Calculated properties

Task: estimate the WC result for ordered Ta0.5Nb0.5W2 in C2/m, No. 12.
Answer: D(E) averaged from about 0.2 eV below to about 0.2 eV above E_F 0.376 states/eV per atom

Task: estimate the DFT (PBEsol) result for PdCoNiAuIn6 in Pm, No. 6.
Answer: D(E) averaged from about 0.2 eV below to about 0.2 eV above E_F 0.355 states/eV per atom

Q: What does r2SCAN meta-GGA give for HfV2C2 (hafnium vanadium carbide) in Immm, No. 71?
A: The D(E) averaged from about 0.2 eV below to about 0.2 eV above E_F is 0.334 states/eV per atom.

Q: What does r²SCAN+rVV10 give for Ta4VMn5 in P4/mmm?
A: The D(E) averaged from about 0.2 eV below to about 0.2 eV above E_F is 0.240 states/eV per atom.

Task: estimate the M06-SX result for the Ta-Rh compound TaRh in P21/m, No. 11.
Answer: D(E) averaged from about 0.2 eV below to about 0.2 eV above E_F 0.407 states/eV per atom and Fermi-surface average of v_F 7.429 10⁵ m/s

Task: estimate the PBEsol+SOC result for GdTiO3 (gadolinium titanium oxide) in P63/mmc, No. 194.
Answer: D(E) averaged from about 0.2 eV below to about 0.2 eV above E_F 0.773 states/eV per atom, maximum local spin moment 6.663 Bohr magnetons and largest absolute orbital contribution to an atom's magnetic moment 0.117 Bohr magnetons

Task: estimate the HSE06 hybrid DFT result for Co4AgRu5 in P4/mmm (+1% uniaxial strain along [100]).
Answer: D(E) averaged from about 0.2 eV below to about 0.2 eV above E_F 0.420 states/eV per atom, degree of spin polarisation around E_F -11.12 % and maximum local spin moment 2.201 Bohr magnetons

Q: What does HSE06 hybrid DFT give for the La-Pd-Sn compound La2Pd2Sn in P4/mbm, No. 127 (lattice parameters set to U2Pd2Sn values)?
A: The D(E) averaged from about 0.2 eV below to about 0.2 eV above E_F is 0.459 states/eV per atom.